| Compound | Space group | Case | Method | Remark | Result |
|---|---|---|---|---|---|
| Ru(0001) with Si in a quarter of its top layer | - | - | PBEsol | the added element's arrangement is assumed | surface d-band centre of Ru, referenced to the Fermi energy -1.42 eV |
| amorphous silicon oxycarbide with 9% C and no H (modelled as Si42C10O64) | - | one Xe atom, at one cell's bottleneck, in a ring of 6 Si, 1 C and 5 O atoms, centred 1.78 Å from the nearest atom of the undisturbed glass, closest contact Xe to O 2.57 Å | r2SCAN on r2SCAN+rVV10 geometries | not checked against measurements; the glass is a bond-switching model | permeation barrier (highest point on the lowest-barrier path through the glass, relative to the free gas) 6.25 eV; activation energy for diffusion, from the most stable site to the top of the easiest path through the glass 6.31 eV |
| CH3NCH2 adsorbed on IrAl(110) exposing both Al and Ir atoms | - | - | RPBE//rev-vdW-DF2 | the same calculation in rev-vdW-DF2 missed its lab check | adsorption energy ΔE_ads (exothermic negative) -0.65 eV; formation energy E_f with respect to gaseous CH4, NH3 and H2 2.67 eV |
| breaking of the Si–Cl bond in SiCl3-Cl by aqueous OH⁻ | - | 3 further explicit waters, etchant at 1 mol/L, associative path | r2SCAN-D4/SMD//B3LYP-D4 | this method missed its lab check | G_rel of the reactant complex (RC) at 25 °C, with the infinitely separated reactants set to zero 31.9 kJ mol⁻¹; activation free energy ΔG‡ from the isolated reactants to TS1 at 25 °C (H transfer with formation of the Si-O bond) 51.9 kJ mol⁻¹; free energy ΔG of the reaction intermediate referenced to infinitely separated reactants (adduct, 25 °C) -89.0 kJ mol⁻¹; free energy of the second transition state (Si–Cl bond breaking) relative to the isolated reactants at 25 °C -85.4 kJ mol⁻¹; ΔG(separated reactants → product complex) at 25 °C -127.8 kJ mol⁻¹ |
| reaction Ta((CH3)3CN)(N(CH3)2)2* → Ta(N(CH3)2)2* + (CH3)3CN* on N-terminated ε-TaN(10-11) | - | - | rev-vdW-DF2 | this method missed its lab check; the saddle has no imaginary mode on a rigid slab | forward barrier Ea,fwd, referenced to the adsorbed reactant 1.03 eV |
| Ti in place of one Rh atom 2.2 Å below the stepped Rh(211) surface | - | - | rev-vdW-DF2 | this method missed its lab check on pure metals | ΔE_sub (Ti from Ti(s), Rh to Rh(s)) -2.73 eV; E_seg (vs. equivalent site 4.5 Å deep, negative when this site is preferred) -0.48 eV |
| clean TiN(100) | - | surface Ti atom (bonded to 5 N, and to C of the adsorbate; level with the adsorbate-free surface's top heavy atom) beside intact adsorbed 1,3-dimethylimidazol-2-ylidene, coverage 0.86 per nm² | PBEsol ΔSCF on r2SCAN+rVV10 geometries | its lab check passed, but had no case like this; the hole is probably overscreened in this small cell | Ti 2p3/2 CLS relative to the substrate component 0.12 eV |
| ZnInGaO4 (IGZO) | R3m | Ag_Ga | HSE06 | a further charge may be stable | max. stable charge state q 0.00 e; lowest stable charge state -1 e |
| AlN(0001) slab in which three of every four top aluminum atoms carry NH2 and the fourth carries NH3 | - | reaction Ru(chd)(CO)3 → Ru(chd)(CO)2* + CO (Ru(chd)(CO)3 = tricarbonyl(1,3-cyclohexadiene)ruthenium), 1.00 nm² cell, gas at 10 Pa | transition-state theory on ωB97M-V//r2SCAN+rVV10 | r2SCAN+rVV10 missed its lab check on sticking probabilities; the polar slab has an unscreened field | Arrhenius activation energy for reaction from the adsorbed state (250 °C) 2.01 eV; log10(k/s⁻¹) from the adsorbed state at 250 °C -5.8; log10(k_rev/s⁻¹) at 250 °C 11.8; log10 of the reaction probability at 250 °C -18.0 |
| BiReO4 | Cmcm | r2SCAN structure, axes a < c < b | LAK + Boltzmann transport with a constant mean free path | the same calculation in r2SCAN missed its lab check; the mean Hall coefficient's sign depends on the scattering that is assumed; so anisotropic that a polycrystal's value can lie far from the mean; numerically unsure, as it hardly conducts in one direction | weak-field ordinary Hall coefficient at 295 K with the magnetic field along the a axis -0.650 ×10⁻¹⁰ m³/C; initial slope dρ_H/dB of the ordinary Hall resistivity for B ∥ b at 295 K (negative if electron-like) -0.005 ×10⁻¹⁰ m³/C; low-field ordinary Hall coefficient RH at 295 K for B ∥ c -1.02 ×10⁻¹⁰ m³/C; orientationally averaged weak-field ordinary Hall coefficient at 295 K -0.559 ×10⁻¹⁰ m³/C |
| first intermediate in the aqueous cleavage of the Sn-O bond of Sn(OH)3-OSn(OH)3 (a cluster model of SnO2) by F⁻ | - | 6 further explicit waters, etchant at 1 mol/L, a path on which the metal first binds the new group; at this point: with the bond whole and a new group other than water on the metal | B3LYP-D4/C-PCM | - | Sn–O(leaving group) distance 2.124 Å; internuclear separation R(Sn–F) of the new bond 2.050 Å; entering group–reaction centre–leaving group bond angle 85 deg |
| amorphous SiO2 surface with an OH density of 4.1 nm⁻² | - | benzotriazole adsorbed, 1.45 nm² cell | r2SCAN+rVV10 | one patch of a glass that a learned potential made; the slab has a lower form | shortest adsorbate–surface N–H distance (N of the adsorbate, H of the surface) 1.70 Å; Bader charge of the adsorbate 0.10 e |
| 4H-carborundum | - | H_i-V_Si, 4H polytype, charge -2, spin 1/2, on the quasi-cubic site of Si, about C1 symmetry, nucleus: C with 4 Si at 1.87 to 1.90 Å, 2.91 Å from the atom with the most spin | DD-PBE0 on HSE06 geometries | - | isotropic HFCC for ¹³C 15.1 MHz; ¹³C anisotropic hyperfine parameter b (A∥ = a + 2b) 4.43 MHz; atomic spin population (Voronoi partitioning) 0.040 electrons |
| YRh5 | P6/mmm | r2SCAN structure | LAK + Boltzmann transport with a constant relaxation time | the same calculation in r2SCAN missed its lab check on Hall coefficients for a constant mean free path | weak-field ordinary Hall coefficient at 295 K with the magnetic field along the a axis 0.408 ×10⁻¹⁰ m³/C; low-field ordinary Hall coefficient RH at 295 K for B ∥ c 0.745 ×10⁻¹⁰ m³/C; orientationally averaged weak-field ordinary Hall coefficient at 295 K 0.520 ×10⁻¹⁰ m³/C |
| aqueous cleavage of the Si-As bond of SiH2(OH)-AsH2 (a cluster model of arsenic-doped silicon) by water | - | 3 further explicit waters, in pure water, direct path with no adduct | LC-ωPBE-D3(BJ)/SMD//B3LYP-D4 | this method missed its lab check | G_rel of the reactant complex (RC) at 25 °C, with the infinitely separated reactants set to zero 13.8 kJ mol⁻¹; TS1 Gibbs energy at 25 °C referenced to the separated reactants (silicon–oxygen bond formation, silicon–arsenic bond cleavage and hydrogen transfer) 82.9 kJ mol⁻¹; ΔG(INT) relative to isolated reactants (bond cleaved, new group on central atom, T = 25 °C) 56.7 kJ mol⁻¹; ΔG(separated reactants → product complex) at 25 °C -54.7 kJ mol⁻¹ |
| Ruddlesden-Popper-type Ca2TiO4 | - | stress-free, space group Pbca, the ideal Ruddlesden-Popper cell's axes a ≤ b | LDA | this method missed its lab check | lattice parameter a 3.773 Å; b 3.773 Å; c-axis lattice constant 11.668 Å; Vf.u. 83.04 Å3 |